DFT results

compound	space group	theory	result
Sn₃IrLa₄	Pmm2	r2SCAN meta-GGA	5d orbital population per La atom (occupied states) 2.1; occupied La 5d band centre relative to EF -1.81 eV; 4f orbital population per La atom (occupied states) 0.2; occupied La 4f band centre relative to EF -1.52 eV; 5d orbital population per Ir atom (occupied states) 8.1; occupied Ir 5d band centre relative to EF -2.40 eV
Ca₅Ge₃O₁₁	P1̄	r²SCAN shifted to the HSE06 gap	589 nm refractive index along an indicatrix axis inclined at 41° to a 1.75; refractive index at 589 nm for light polarized at 46° to b 1.77; 589 nm refractive index along an indicatrix axis inclined at 49° to a 1.78
Au₂AgRbS₂	C2/m	r²SCAN+rVV10	atomic volume 26.3 A^3/atom
La₂GeSi₃	Fmmm	r2SCAN meta-GGA	5d orbital population per La atom (occupied states) 2.2; occupied La 5d band centre relative to EF -2.55 eV; 4f orbital population per La atom (occupied states) 0.2; occupied La 4f band centre relative to EF -1.29 eV; 4s orbital population per Ge atom (occupied states) 1.3; occupied Ge 4s band centre relative to EF -8.94 eV
Pd₇Ca	Fm3̄m	r2SCAN meta-GGA	perceptual lightness L* 82; colour parameter a* 0.00; CIELAB b* (+ yellow, − blue) 5; CIE 1976 a,b chroma 5
ThCeS₄	P4/mmm	r2SCAN meta-GGA	dE_g/dP 14.0 meV/GPa; computed ∂Eg/∂(ln V) -1.22 eV; computed derivative of the smallest direct gap with respect to ln V -1.35 eV; hydrostatic bulk modulus 87.3 GPa
ZnAu₄Sr₂Ge₃	P4̄m2	r2SCAN meta-GGA	atomic volume 21.3 A^3/atom
HgTiMoO6	P3	r²SCAN shifted to the HSE06 gap	real part of the refractive index at 589 nm with the electric field perpendicular to c 2.58; c-axis refractive index at 589 nm 2.35
TiMgLa₂O₆	P2₁/c	r2SCAN meta-GGA	ΔHf -3.57 eV/atom
PdCoNiS₄	Imma	r2SCAN meta-GGA	volume-normalised absorption cross-section of a small spherical particle in water over 400–700 nm 17 μm²/μm³; volume-normalised absorption cross-section of a small spherical particle in water over 700–1350 nm 5.7 μm²/μm³
CuBiLa₂S₅	Pnma	r²SCAN shifted to the HSE06 gap	computed optical absorption onset relative to Eg 0.25 eV; optical absorption edge at 10 μm⁻¹ (direct transitions only) 2.61 eV; direct contribution to the absorption coefficient at 589 nm 1.0 per μm; theoretical maximum power conversion efficiency of a 0.5 μm thick solar cell from direct absorption 20.0 %
Zr₂MgScN	P4/mmm	r2SCAN meta-GGA	ΔHf -0.84 eV/atom
Ag₄RhY₅	P4/mmm	r2SCAN meta-GGA	perceptual lightness L* 70; colour parameter a* 6; CIELAB b* (+ yellow, − blue) 6; CIE 1976 a,b chroma 9
Pt₈MgCa₃	R3m	r2SCAN meta-GGA	Re(ε) at 633 nm -6.3; dielectric loss factor ε″ at 633 nm wavelength 18
Ni₂Mn	I4₁/amd	r2SCAN meta-GGA	DOS at the Fermi level 0.51 per eV per atom
EuBaI₂F₂	P4mm	r²SCAN+rVV10	5p orbital population per Ba atom (occupied states) 6.0; band center ε_5p − E_VBM of occupied Ba states -14.32 eV; 5d orbital population per Eu atom (occupied states) 0.8; band center ε_5d − E_VBM of occupied Eu states -5.49 eV; 4f orbital population per Eu atom (occupied states) 7.0; band center ε_4f − E_VBM of occupied Eu states -0.08 eV